Calculated properties

[SevenNet-l3i5 (machine-learned potential)] CdSbSnBr (No. 59): frequency of the lowest Γ-point optical mode (negative values denote imaginary frequencies) = -34.33 cm⁻¹